Calculated properties

## elementary step CH2C(O)CC(CH)O* → CH2C(O)CCO* + CH* on Ir(211) at an O precoverage of 3.7 nm⁻², 1.09 nm² of surface per periodic cell
harmonic transition-state theory on r²SCAN+rVV10//rev-vdW-DF2 results
remark: the same calculation in rev-vdW-DF2 missed its lab check on clean surfaces' barriers
decadic logarithm of the forward rate coefficient in s⁻¹ at 200 °C: -2.1
decadic logarithm of the forward rate coefficient in s⁻¹ at 300 °C: 0.9
decadic logarithm of the forward rate coefficient in s⁻¹ at 400 °C: 2.9
log10 of the reverse rate coefficient in s⁻¹ per surface site at 300 °C, for unit coverages of the reacting species: 0.7

## monoclinic hafnia (space group No. 14), defect pair of a lutetium substitutional on hafnium and an aluminum substitutional on hafnium (Lu(Hf)–Al(Hf)), charge -1, spin 1/2, about C1 symmetry, nucleus: Hf with 7 O at 2.02 to 2.30 Å, 2.14 Å from the atom with the most spin
r²SCAN on HSE06 geometries results
remark: this charge is never the stable one; the isotropic part lacks core polarization
A_iso(¹⁷⁷Hf): -19.9 MHz
axial part (A∥ − A_iso)/2 of the ¹⁷⁷Hf hyperfine tensor: 0.93 MHz

## (101) face of alpha-cristobalite SiO2 with 2.4 O-bound trimethylsilyl groups and 2.4 OH groups per square nanometre, C atom (in a molecule with no bond to the surface; bonded to H and 2 C) of intact adsorbed 2,2,6,6-tetramethyl-3,5-heptanedione (enol), surface coverage 0.61 nm⁻²
r²SCAN on r²SCAN+rVV10 geometries results
remark: one of several forms of this termination
ground-state Bader charge of C: -0.07 e
final-state Bader charge of C, including the core-hole charge: -1.27 e
ΔN_Bader of the adsorbate (core-hole state minus ground state, overestimates charge transfer): 0.06

## a-Y2O3, reaction Y-O + HBr → Y-Br + H-O of one molecule with one Y-O bond, avg. over 3 typical bond sites
r²SCAN+rVV10 results
remark: this method missed its lab check on reaction energies; a learned potential made the glass; the search is unsure in glasses with a metal; at some sites the attacked bond doesn't fully break
energy of the product minus that of the free molecule plus the empty glass: -0.34 eV

## [Zr(C6H5O3)(OH)3(H2O)] (solvent: water), distorted octahedral, singlet, ligand bound by 1 carbonyl O and 1 phenolic O; ligand, in any protonation state: maltolate
B3LYP-D4/C-PCM with no outer waters results
highest harmonic vibrational frequency: 3842 cm-1

## diamond-cubic Ge (space group Fd-3m), C on Ge's site next to N on Ge's site, at the measured lattice, charge 0, spin 1/2, about C3v symmetry, nucleus: Ge with 4 Ge at 2.44 to 2.45 Å, 6.4 Å from the atom with the most spin, mean of 3 alike
DD-PBE0 on HSE06 geometries results
remark: the isotropic part lacks core polarization
isotropic ⁷³Ge hyperfine constant: -1.53 MHz
anisotropic ⁷³Ge hyperfine coupling constant b (A∥ = a + 2b): -0.67 MHz

## HfSiO4 (space group I41/amd), interstitial Cu
DD-RSH-CAM results
remark: a lower state may be missing; the carriers may be the host's own; this method missed its lab check on levels
0–0 transition energy for electron capture starting from charge state +2: 4.78 eV
relaxation energy for electron capture in charge state +2: 1.46 eV
average vibrational quantum for electron capture by a centre of charge +2: 73 meV
classical energy barrier to non-radiative electron capture by the defect in charge state +2: 1.90 eV
PL band maximum ħω_max for radiative capture of a CBM electron in charge state +2: 3.33 eV
luminescence band width at 300 K for capture of an electron by the defect with charge +2: 0.81 eV

## amorphous oxide with a metal composition of In:Ga:Zn = 1:2:1, In atom (bonded to 6 O at 2.09 to 2.22 Å), pristine structure from quench run 5
DFT-r2SCAN results
remark: such values missed their lab check, which had only other elements; a learned potential made the glass
¹¹⁵In quadrupolar coupling constant C_Q: -124 MHz
quadrupolar asymmetry: 0.89

## amorphous HfO2/monolayer WSe2 stack, O atom (bonded to 1 H at 0.97 Å and 2 Hf at 2.11 to 2.16 Å; bonded to the added H; 0.8 Å into the amorphous HfO2 from the interface) at a Se vacancy with added 2 H (charge +2; 1.3 Å into the monolayer WSe2 from the interface) in a stack
PBEsol ΔSCF on HSE06+D3(BJ) geometries results
remark: atoms' shifts narrowly missed their lab check; one small model of the interface
O 1s binding energy shift relative to the average inside the defect-free amorphous HfO2: 1.61 eV
initial-state term of the O 1s XPS chemical shift, measured from the mean peak position within the amorphous HfO2 layer of the model without the defect: 1.17 eV
final-state term in ΔE_B(O 1s), taking the interior mean of the defect-free amorphous HfO2 as zero: 0.44 eV

## HfC (space group Fm-3m), Ca migration by the vacancy mechanism, on Hf's site, paired with a vacancy of Hf, rich limits set by the pure elements or spontaneous vacancies, ignoring other compounds
optB86b-vdW on r²SCAN geometries results
remark: the same calculation in r2SCAN missed its lab check; an upper bound; a lower path may be missing; diffusion in real samples may be far faster
diffusion activation energy at the equilibrium vacancy concentration under Hf-rich conditions: 11.89 eV
diffusion activation energy at the equilibrium vacancy concentration under C-rich conditions: 10.47 eV

## rhenium (space group No. 194), Os_Re at the (0001) I2 stacking fault
DFT-r2SCAN results
remark: this method missed its lab check
Δγ per 1% of sites (dilute random solution estimate): 12.6 mJ/m²

## clean (110) surface of GaSb, neutral Bi atom on Sb's site, cell cross-section 1.58 nm² parallel to the surface
rev-vdW-DF2//r²SCAN+rVV10 results
remark: r2SCAN+rVV10 missed its lab check
segregation energy from the sixth atomic layer to the top atomic layer, negative if favourable: -0.29 eV
E_seg(6→2), negative = favourable: -0.04 eV
segregation energy from the sixth atomic layer to the third atomic layer, negative if favourable: -0.04 eV
ΔE_seg (L6 → L4), <0 favourable: -0.01 eV

## β-Ga2O3(010) surface without terminating groups, etch step HBr(g) → Br (on 2 Ga) + H (on 1 O) (HBr splitting its H-Br bond, starting over Ga and O), computational cell spanning 1.37 nm² in the surface plane
r²SCAN+rVV10 results
remark: the surface is metastable, as it has a lower form
vibrational zero-point correction to the product energy with respect to the infinitely separated reactants: 0.16 eV

## aqueous conversion of [Ce(H3SiO4)2(OH)(H2O)4] (capped octahedral, doublet, ligand bound by 2 O, protonated at O ×6) to [Ce(H2SiO4)(H3SiO4)(H2O)6] (dodecahedral, doublet, ligand bound by 2 O, protonated at O ×5), balanced by liquid water; ligand, in any protonation state: silicate
ωB97M-V/SMD//B3LYP-D4 with 12 explicit outer waters and a learned potential's vibrations results
remark: not checked against measurements; unsure by about 10 kJ/mol
standard Gibbs energy change (ΔG°, 25 °C): 14.0 kJ mol⁻¹

## γ-InSe (R3m) with As on 6.25% of the Se sites (1.1×10²¹ cm⁻³), bulk layered crystal, periodic array of neutral dopants, site beside 3 In (in its layer's lower half, along z), at the undoped r2SCAN+rVV10 lattice, site symmetry 3m
r²SCAN+rVV10 results
remark: not checked against measurements; another form is close in energy, and other methods may prefer it
dopant-induced linear strain normalized to dopant density: -1.97 Å^3
calculated energy gap change attributable purely to doping-induced lattice strain: -0.224 eV

## 1T-HfS2 (space group P-3m1), Ir on Hf's site
r²SCAN+rVV10 results
Ir–S nearest-neighbour bond length for charge 0: 2.41 Å
displacement of Ir from the lattice site in charge state 0: 0.02 Å
Ir–S nearest-neighbour bond length for charge -1: 2.45 Å
displacement of Ir from the lattice site in charge state -1: 0.03 Å